DFT results

Formula	Space group	Method	Bulk modulus K [GPa]
tetragonal Nb4 Ta5 Ti1	P4/mmm, tetragonal	r2SCAN	177